First-principles data

r2SCAN+rVV10 gives AgBiP2S6 (P-1) a computed logarithmic volume derivative of the minimum direct bandgap of -0.14 eV and a bulk modulus −V(∂P/∂V) of 25.6 GPa.
r2SCAN meta-GGA gives Y2ZrCo9 (R-3m) a N(EF) of 1.14 per eV per atom.
r2SCAN meta-GGA gives Li6AuCd5 (Immm) a mean atomic volume of 17.2 Å³ per atom.
r2SCAN+U predicts that SrCaMnTiO6 (P21) has a net magnetic moment μ of 0.00 μB/atom.